{"formula": "WSe2 (dopant: Ta, doping density: 10^18/cm³, growth: 1000 °C at anion share 0.1)", "xc": "VASP (PBEsol with hybrid band edges)", "remark": "an upper limit", "decimal logarithm of the compensation charge density in cm⁻³": 12}